First-principles data

cubic yttrium(III) oxide, Co$_\text{Y}$ center, charge -2, spin 1, on the Y site with 6 O at a mean 2.28 Å, about C1 symmetry, nucleus: Co with 3 O at 2.01 to 2.09 Å, part of the defect and with the most spin | r2SCAN on HSE06 geometries (remark: transition-metal guests' couplings missed their lab check; the orbital term is left out, and may be large; in a test radical the isotropic part was over 25% off the all-electron value) | isotropic ⁵⁹Co hyperfine coupling a -256 MHz | axial ⁵⁹Co hyperfine coupling b (A∥ = a + 2b) -45.0 MHz